Computed values

r2SCAN meta-GGA gives tetragonal La<sub>2</sub>Ir<sub>4</sub>SnGe<sub>3</sub> in P-4m2 a plasma energy ħω_p of 3.79 eV, a Fermi velocity v<sub>F</sub> (rms) of 4.79 ×10⁵ m/s, a product of electrical resistivity ρ and carrier mean free path λ of 17.4 ×10⁻¹⁶ Ω m², a lowest Drude plasma frequency of 2.30 eV, a maximum plasma frequency of 4.35 eV and a ρλ along the most favorable axis of 13.5 ×10⁻¹⁶ Ω m². r2SCAN meta-GGA gives hexagonal La<sub>3</sub>Pd<sub>2</sub>PtSn<sub>3</sub> in P-62m a plasma energy ħω_p of 1.91 eV, a Fermi velocity v<sub>F</sub> (rms) of 3.80 ×10⁵ m/s, a product of electrical resistivity ρ and carrier mean free path λ of 52.5 ×10⁻¹⁶ Ω m², a lowest Drude plasma frequency of 1.43 eV, a maximum plasma frequency of 2.63 eV and a ρλ along the most favorable axis of 28.0 ×10⁻¹⁶ Ω m². r2SCAN meta-GGA gives cubic Ti<sub>3</sub>ZnN in Pm-3m a plasma energy ħω_p of 3.12 eV, a Fermi velocity v<sub>F</sub> (rms) of 2.90 ×10⁵ m/s and a product of electrical resistivity ρ and carrier mean free path λ of 14.9 ×10⁻¹⁶ Ω m². r2SCAN meta-GGA gives monoclinic Sr<sub>8</sub>Pd<sub>2</sub>Au in C2/m a plasma energy ħω_p of 2.10 eV, a Fermi velocity v<sub>F</sub> (rms) of 3.25 ×10⁵ m/s, a product of electrical resistivity ρ and carrier mean free path λ of 39.8 ×10⁻¹⁶ Ω m², a lowest Drude plasma frequency of 2.01 eV, a maximum plasma frequency of 2.21 eV and a ρλ along the most favorable axis of 38.1 ×10⁻¹⁶ Ω m².